Compound & Symmetry & System & Functional & Remark & Result \\
\hline
Pd$_{2}$Sn$_{3}$ & No. 164 & lattice fixed to that of Pd$_{2}$Ga$_{3}$ & GGA-PBEsol & - & lowest Γ-point phonon frequency excluding acoustic modes (imaginary reported as negative) 109.2 1/cm \\
AgSr$_{2}$LaSe$_{4}$ & No. 10 & - & GGA-PBEsol & without LO-TO splitting & highest phonon wavenumber at q = 0 (without LO–TO splitting) 176 1/cm \\
chalcopyrite AgAlS$_{2}$ & - & - & PBEsol on HSE06 bands + spin-orbit coupling & doubtful & directionally averaged electron mobility at 300 K 328.2 cm2/V·s; μ$_{n}$ (⊥ c, T = 300 K) 325.2 cm2/V·s; electron mobility along the c axis at 300 K 334.1 cm2/V·s; electron mobility μ$_{n}$ (avg. in strained plane, T = 300 K) 329.6 cm2/V·s; electron mobility perpendicular to the strained plane at 300 K 325.2 cm2/V·s \\
ordered Ge$_{0.8}$Si$_{0.2}$ & No. 139 & - & r²SCAN & - & average DOS within approximately ±0.2 eV of the Fermi level 0.358 states/eV per atom; ħω_p (directional average) 8.284 eV; Drude ħω_p (ab-plane component) 7.606 eV; intraband plasma energy for polarisation parallel to the c axis 9.497 eV; direction-averaged ρλ 8.904 10⁻¹⁶ Ω m²; basal-plane resistivity scaling figure of merit (ρ$_{0λ}$) 10.17 10⁻¹⁶ Ω m² \\
CuCdAlSe3 & Cm & - & LDA & - & theoretical direct gap E$_{g}$,dir 0.267 eV \\
Zr$_{3}$Pt$_{6}$Fe$_{2}$Co & No. 12 & - & LDA & - & net spin moment 0.4 μB per atom \\
LiGaSeS & No. 24 & +0.75% (001) biaxial strain & r²SCAN & - & cell volume per atom 22 Å³ per atom \\
RbLiTlSb & No. 160 & - & GGA-PBEsol & - & lowest Γ-point phonon frequency excluding acoustic modes (imaginary reported as negative) 55.50 1/cm; average lattice thermal conductivity at 300 K 0.627 W/mK; lattice thermal conductivity perpendicular to the c axis at 300 K 0.737 W/mK; κ$_{ph}$ ∥ c at 300 K 0.408 W/mK; average lattice thermal conductivity of the isotopically pure crystal at 300 K 0.633 W/mK \\
CaRuZn & No. 74 & - & LDA & - & theoretical E$_{gap}$ 0.0 eV \\
Nb2PdSi2 & Immm & - & PBEsol+DMFT & - & largest long-lived d-shell local moment in the paramagnetic state 0.050 Bohr magnetons; largest instantaneous d-shell moment m$_{inst}$ 1.733 Bohr magnetons; QP mass enhancement 1.091 \\
Cs2ThBr2I4 & C2/m & - & GGA-PBEsol & without LO-TO splitting & highest phonon wavenumber at q = 0 (without LO–TO splitting) 191 1/cm \\
Hf2MoCN2 & Imm2 & - & SevenNet-l3i5 (machine-learned potential) & - & lowest Γ-point phonon frequency excluding acoustic modes (imaginary reported as negative) 81.06 1/cm \\